According to DFT-HSE06, a neutral Ge vacancy (site 2 of 3) in SrGe2 in Pnma (24-atom cell) has an average outward breathing displacement of the defect's nearest neighbours of -0.087 Å and a largest displacement of a host atom of 0.169 Å.